{"formula": "intermetallic MnFePt", "sg": "P3m1, No. 156", "xc": "PW91", "remark": "not the ground state", "total magnetic moment per atom [μ_B/atom]": 2.1}
{"formula": "Cr3Tl2Se6O18", "sg": "P1, No. 1", "xc": "PBE+U", "total magnetic moment per atom [μ_B/atom]": 0.1}
{"formula": "titanium niobium vanadium oxide Ti2NbVO8", "sg": "C2/m, No. 12", "case": "under 3 GPa", "xc": "DFT-PBE", "total magnetic moment per atom [μ_B/atom]": 0.2}
{"formula": "intermetallic ScFe2Al10", "sg": "Cmcm, No. 63", "xc": "DFT-PBE", "total magnetic moment per atom [μ_B/atom]": 0.0}